Simulation summary

compound	system	method	remark	I_IR per cell (E ⊥ surface) [km/mol]
amorphous SiO2 surface with 4.1 OH groups per nm²	band of the antisymmetric Si-C stretch of CH3 bonded to Si (mixed with the skeletal bend at Si bonded to two C, Cl and O; one mode per cell) at the reacting site after the step O-H* + SiMe3Cl → O-SiMe2Cl* + CH4, cell area 1.5 nm²	r2SCAN+rVV10	not checked against measurements; one small patch, and a learned potential made the glass; the product may have lower forms	2.6